{"compound": "In4ZrTe4", "space_group": "P-1, triclinic", "system": "+2% axial strain along [001] at fixed cross-section", "method": "B3PW91", "calculated band gap Eg [eV]": 0.36}
{"compound": "SrZrN2", "space_group": "I-42d, tetragonal", "system": "at 4.5 GPa", "method": "LAK", "calculated band gap Eg [eV]": 2.94}
{"compound": "Y3Ni2Zn3", "space_group": "P-62m, hexagonal", "method": "PBEsol+DMFT", "calculated band gap Eg [eV]": 0.00}
{"compound": "PdNi2Si6", "space_group": "I4/mmm, tetragonal", "method": "r2SCAN", "calculated band gap Eg [eV]": 0.00}
{"compound": "Li2CdGeSe2Te2", "space_group": "Aem2, orthorhombic", "method": "LDA", "calculated band gap Eg [eV]": 0.00}
{"compound": "In3Al5P6As2", "space_group": "R3m", "system": "on the lattice of In3Ga5P6As2", "method": "HSE06", "calculated band gap Eg [eV]": 1.25}
{"compound": "NiAg2Cu2Ir2", "space_group": "P1, triclinic", "system": "P1 site ordering, fraction of unlike pairs = 68%", "method": "HSE06", "calculated band gap Eg [eV]": 0.00}
{"compound": "Pd5Cu", "space_group": "P-6m2, hexagonal", "method": "HSE06", "calculated band gap Eg [eV]": 0.00}
{"compound": "GeSi4C", "space_group": "Imm2, orthorhombic", "system": "uniaxial strain ∥ [010]: +0.8%", "method": "GFN1-xTB (tight binding)", "remark": "doubtful: so small a gap may close between the k-points", "calculated band gap Eg [eV]": 0.09}
{"compound": "AuCuBi2O2Se2", "space_group": "P-4m2, tetragonal", "method": "LAK", "calculated band gap Eg [eV]": 0.59}
{"compound": "CdZrN2", "space_group": "I41/amd, tetragonal", "system": "uniaxial strain ∥ [001]: +1.5%", "method": "AM05", "calculated band gap Eg [eV]": 0.51}
{"compound": "ZrAs2O6F2", "space_group": "P-3m1, trigonal", "system": "uniaxial strain ∥ [0001]: -2.4%", "method": "LMBJ", "calculated band gap Eg [eV]": 5.75}
{"compound": "Hf4ZrC4", "space_group": "I4/m, tetragonal", "method": "PBEsol", "calculated band gap Eg [eV]": 0.00}
{"compound": "YSn2N3", "space_group": "I4/mmm, tetragonal", "method": "r2SCAN", "calculated band gap Eg [eV]": 0.00}
{"compound": "FeIr2Ga3", "space_group": "P4/mmm, tetragonal", "system": "at the lattice parameters of FeCo2Ga3", "method": "PBEsol", "calculated band gap Eg [eV]": 0.00}
{"compound": "Ir3RhPt2", "space_group": "P3m1, trigonal", "method": "HSE06", "calculated band gap Eg [eV]": 0.00}